Compound & Space group & Case & Theory & WF [eV] \\
\hline
ZnVSF5 & P-1 & (010) surface, ending in F (out of 3 F) over S & r2SCAN meta-GGA & 5.75 \\